DFT results

Q: What does PET-MAD-S 1.6 (machine-learned potential) give for zinc silicon nitride (ZnSiN$_2$) (I$\bar{4}$2d, no. 122)?
A: The volume is 10.2 Å³/atom.

Q: What does PBEsol give for Cs$_2$CaCl$_4$ (I4/mmm, no. 139)?
A: The volume is 34.5 Å³/atom.